Simulation summary

## α-cristobalite SiO2(101) with 4.9 single silanols per nm², gain peak (mostly the O-H stretch of weakly hydrogen-bonded OH bonded to Si) in the infrared difference spectrum (after less before, reacting groups only, field normal to the surface, 20 cm-1 line width) of the step O-SiMe3* + MoO2Cl2 → O-MoO2Cl* + SiMe3Cl (earlier: SiMe3(NMe2) binds at O-H and loses NMe2 as HNMe2), 1.6 nm² cell
r²SCAN+rVV10 results
remark: not checked against measurements; the product may have lower forms
infrared intensity gained (per cell, as that of one line of the same height): 3.4 km/mol

## monoclinic hafnium oxide (P21/c, #14), nearest-neighbor Mg(Hf)–C(O) pair, charge 0, spin 1, on the O site with 3 Hf at a mean 2.08 Å, about C1 symmetry, nucleus: Hf with 6 O at 2.09 to 2.18 Å and 1 C at 2.34 Å, 2.34 Å from the atom with the most spin
HSE06 results
remark: the ground state is unsure; the isotropic part lacks core polarization
isotropic ¹⁷⁷Hf hyperfine coupling a: 52.2 MHz
axial ¹⁷⁷Hf hyperfine coupling b (A∥ = a + 2b): 5.03 MHz